r2SCAN+rVV10 gives the (100) surface of CaNiSb2 (P4/nmm) (4.3 Å film) a surface energy of 0.73 J/m^2. SevenNet-0 (machine-learned potential) gives the (101) surface plane of Mg4AgGa5 (P4/mmm, #123) (11.9 Å film) (remark: doubtful: the cells may differ in a second way, such as a distortion that only some of them made, so their differences needn't come from the stated change) a surface energy of 0.57 J/m^2. PET-OMAD-S (machine-learned potential) predicts that the (100) surface plane of CaRhGeSi2 (I4mm, #107) (6.2 Å film) has a surface energy of 1.02 J/m^2. PET-OMat-S (machine-learned potential) gives the (11-20) surface plane of Hf2PdNi3Al2 (P3m1, #156) (4.1 Å film) a surface energy of 1.84 J/m^2. HSE12s+SOC predicts that the (100) surface plane of NbMoO4 (I-4m2, #119) (4.0 Å film) (remark: doubtful: it includes the strain energy of another functional's geometry) has a surface energy of 0.94 J/m^2. r2SCAN meta-GGA gives the (001) surface plane of Mg4PdBi (C2/c, #15) (10.5 Å film) a surface energy of 0.78 J/m^2. r2SCAN meta-GGA gives the (101) surface of L10 VIr (P4/mmm) (13.1 Å film) a surface energy of 2.37 J/m^2. rigid-ion Morse (force field) predicts that the (100) surface plane of MgZnO2 (P-4m2, #115) (11.3 Å film) has a surface energy of 1.28 J/m^2. r2SCAN+rVV10 predicts that the (010) surface plane of Tl2HgSe2 (Pbam, #55) (22.8 Å film) has a surface energy of 0.40 J/m^2. r2SCAN meta-GGA gives the (110) surface of Mg5Pd4Sn (P4/mmm) (6.6 Å film) a surface energy of 1.08 J/m^2. DFT-LDA predicts that the (100) surface plane of PdAl3 (Pnma, #62) (16.8 Å film) (remark: doubtful: it includes the strain energy of another functional's geometry) has a surface energy of 1.74 J/m^2. r2SCAN meta-GGA predicts that the (110) surface plane of Ba2IrAuGe (P4/nmm, #129) (4.3 Å film) (remark: doubtful: it includes the strain energy of another functional's geometry) has a surface energy of 0.68 J/m^2. rev-vdW-DF2 predicts that the (110) surface of ScTiIrNi (F-43m) (8.8 Å film) (remark: doubtful: it includes the strain energy of another functional's geometry) has a surface energy of 1.69 J/m^2. DFT-LDA gives the (001) surface plane of Ru2GeSi (P21, #4) (9.5 Å film) (remark: doubtful: it includes the strain energy of another functional's geometry) a surface energy of 2.78 J/m^2. r2SCAN meta-GGA predicts that the (001) surface plane of Fe2GeO5 (Cmcm, #63) (4.7 Å film) has a surface energy of 1.22 J/m^2. Experimentally, B2O3 (phase not stated) has a mean surface energy of 0.096 J/m² (solid). DFT (PBEsol) gives the (010) surface plane of B2O3-II (9.2 Å film) a surface energy of 0.65 J/m^2. HSE06 hybrid DFT gives the (100) surface of BaAg2GaSn (P4/nmm) (4.7 Å film) (remark: doubtful: it includes the strain energy of another functional's geometry) a surface energy of 0.61 J/m^2. r2SCAN+D3(BJ) gives the (10-11) surface of α-B (R-3m) (12.0 Å film) (remark: doubtful: it includes the strain energy of another functional's geometry) a surface energy of 2.75 J/m^2. r2SCAN meta-GGA gives the (100) surface plane of Cu2GeS2Te (Imm2, #44) (7.8 Å film) a surface energy of 0.37 J/m^2. PET-OMat-S (machine-learned potential) predicts that the (010) surface plane of Sc3RhGaAl2Sn2 (Amm2, #38) (12.0 Å film) has a surface energy of 0.96 J/m^2. DFT (PBEsol) gives the (100) surface plane of Hg5Se3Te2 (Imm2, #44) (8.9 Å film) (remark: doubtful: the cells may differ in a second way, such as a distortion that only some of them made, so their differences needn't come from the stated change) a surface energy of 0.17 J/m^2. GAM gives the (010) surface of Fe2C (Pbcm) (4.9 Å film) (remark: doubtful: it includes the strain energy of another functional's geometry) a surface energy of 2.67 J/m^2. WC predicts that the (11-20) surface plane of Ag6Cu (R-3m, #166) (4.3 Å film) (remark: doubtful: it includes the strain energy of another functional's geometry) has a surface energy of 1.43 J/m^2. r2SCAN meta-GGA gives the (11-20) surface plane of VHfNbC3 (P3m1, #156) (7.8 Å film) a surface energy of 3.31 J/m^2. PBEsol+SOC predicts that the (100) surface plane of FeNi4Al (C2/m, #12) (3.8 Å film) has a surface energy of 2.63 J/m^2. PET-MAD-S 1.6 (machine-learned potential) predicts that the (100) surface of Au5BiS4 (P-1) (12.1 Å film) has a surface energy of 0.28 J/m^2. PET-MAD-S 1.6 (machine-learned potential) gives the (11-20) surface plane of YH2Cl (P6/mmm, #191) (11.4 Å film) a surface energy of 0.52 J/m^2. r2SCAN meta-GGA predicts that the (001) surface plane of Y5Bi4S (I4/m, #87) (6.1 Å film) has a surface energy of 0.48 J/m^2. r2SCAN meta-GGA gives the (001) surface plane of RhPtPd4 (C2/m, #12) (4.2 Å film) a surface energy of 1.76 J/m^2. r2SCAN meta-GGA predicts that the (110) surface plane of Ir5InGa4 (P4/mmm, #123) (8.5 Å film) has a surface energy of 1.55 J/m^2. DFT-LDA predicts that the (110) surface plane of Ag4Zn5Al (P4/mmm, #123) (5.9 Å film) (remark: doubtful: it includes the strain energy of another functional's geometry) has a surface energy of 1.26 J/m^2. HISS gives the (100) surface plane of Fe4Co3Pd (I4/mmm, #139) (7.7 Å film) (remark: doubtful: it includes the strain energy of another functional's geometry) a surface energy of 1.95 J/m^2.